Crystal & Symmetry & System & Method & Remark & Substitution energy [eV] \\
\hline
Ga$_{2}$In$_{3}$As$_{2}$Sb$_{3}$ & F222, no. 22 & cadmium-on-indium substitution (Cd$_\text{In}$) (next to 4 As), sublattice concentration 1/9 & HSE06 & doubtful: it includes the strain energy of another functional's geometry & 0.84 \\
2H-SnS2 & P-3m1 & Bi substituting for Sn, 1 in 9 & r2SCAN+D3(BJ) & - & 1.54 \\
MoTiHfSi$_{6}$ & P2, no. 3 & scandium-on-titanium substitution (Sc$_\text{Ti}$), sublattice concentration 1/4 & HSE06 & - & 0.79 \\
BiInO$_{2}$ & R$\bar{3}$m, no. 166 & cadmium-on-indium substitution (Cd$_\text{In}$), sublattice concentration 1/7 & HSE06 & doubtful & 0.94 \\
Rh$_{7}$Mg$_{4}$As$_{6}$ & Im$\bar{3}$m, no. 229 & manganese-on-magnesium substitution (Mn$_\text{Mg}$), sublattice concentration 1/8 & optB88-vdW & doubtful: it includes the strain energy of another functional's geometry & 1.45 \\
ordered HfSe$_{1.8}$Te$_{0.2}$ & P3m1, no. 156 & chlorine-on-selenium substitution (Cl$_\text{Se}$) (site 1 of 9), sublattice concentration 1/27 & HSE06+D3(BJ) & doubtful: it includes the strain energy of another functional's geometry & -0.14 \\
SnZn$_{8}$Au$_{6}$ & R$\bar{3}$, no. 148 & cobalt-on-zinc substitution (Co$_\text{Zn}$) (6-fold site), sublattice concentration 1/16 & vdW-DF & doubtful: it includes the strain energy of another functional's geometry & 1.54 \\
MgZn2Te3 & P21 & Au substituting for Zn (site 1 of 2), 1 in 8 & r2SCAN+D4+SOC & doubtful: it includes the strain energy of another functional's geometry & 1.69 \\